Simulation summary

clean ruthenium (0001) surface, reaction Ru(dmbd)(CO)3 → C9H9O3Ru* + H* (by C-H scission; Ru(dmbd)(CO)3 = tricarbonyl(2,3-dimethylbutadiene)ruthenium) at a full inhibitor layer of aniline (bound by aniline → C6H6N* + ½ H2; 1.9 per nm²), A = 1.57 nm² per cell | rev-vdW-DF2//r2SCAN+rVV10 (remark: not checked against measurements; an unconfirmed saddle; other bonds change too) | ΔE‡ relative to the separated reactants: -1.90 eV | change in transition-state energy due to the inhibitor (inhibited − uninhibited, most favorable site on each): 1.28 eV